r²SCAN predicts that Y3Si6N11 in P4bm has a hole mass (in the ab plane) of 2.9 m_e and a hole mass (along c) of 0.88 m_e. r2SCAN+SOC gives LiSr2SiO4F in P21/m a valence spin splitting of 0.00 meV, a valence spin splitting coefficient α of 0.00 eV Å, a conduction spin splitting of 0.00 meV and a conduction spin splitting coefficient α of 0.00 eV Å. HSE predicts that CaMnInCl5 in C2/c has a calculated band gap of 4.44 eV. r2SCAN+U predicts that Ni2FeAsO6 in R3 has a formation energy of -1.43 eV/atom. r²SCAN predicts that the Ba-Ni-Ag compound Ba2Ni2Ag in Immm has a nearest neighbours (Ni–Ni) of 2.43 Å, a nearest neighbours (Ni–Ag) of 2.65 Å and a nearest neighbours (Ba–Ni) of 3.15 Å. r2SCAN+rVV10 gives the rubidium potassium aluminum arsenide Rb2KAlAs2 in Ibam an elastic constant (C11) of 27.1 GPa, an elastic constant (C12) of 11.8 GPa, an elastic constant (C13) of 7.6 GPa, an elastic constant (C22) of 36.8 GPa, an elastic constant (C23) of 14.5 GPa and an elastic constant (C33) of 50.5 GPa. r2SCAN+U gives the lead cadmium nickel oxide PbCdNiO4 in Imma a net magnetic moment of 0.00 μB/atom. r2SCAN+rVV10 predicts that CoTaSe2 in P21/c has a volume of 19.4 Å³/atom. r2SCAN+U gives K3Ni(CO3)(PO4) in Pmmn a nearest neighbours (C–O) of 1.27 Å, a nearest neighbours (P–O) of 1.54 Å, a nearest neighbours (Ni–O) of 2.03 Å and a nearest neighbours (K–O) of 2.69 Å. r²SCAN predicts that the V-Mn-Al compound V2Mn3Al3 in Immm has a resistivity times mean free path along worst axis of 189 ×10⁻¹⁶ Ω m². r2SCAN shifted to the HSE06 gap gives the yttrium tantalum oxide Y3TaO7 in Cmcm a refractive index at 589 nm (along a) of 2.05, a refractive index at 589 nm (along b) of 2.04 and a refractive index at 589 nm (along c) of 1.99. r²SCAN predicts that NaCaTiTaO6 in Pc has a nearest neighbours (Ti–O) of 1.91 Å, a nearest neighbours (Ta–O) of 1.94 Å, a nearest neighbours (Na–O) of 2.33 Å and a nearest neighbours (Ca–O) of 2.36 Å.